Calculated properties

When orthorhombic ordered Sr0.5Ca0.5Ga2 in Immm, No. 71 is calculated with r²SCAN, the interband ε2 (0.5 eV) is 14, the interband ε2 (0.75 eV) is 18, the interband ε2 (1 eV) is 16, the interband ε2 (1.25 eV) is 11, the interband ε2 (1.5 eV) is 8.5 and the interband ε2 (2 eV) is 19.